Within r2SCAN, CoTi2Se4 in C2/m (remark: doubtful) is found to have a formation energy per atom of -1.10 eV atom⁻¹.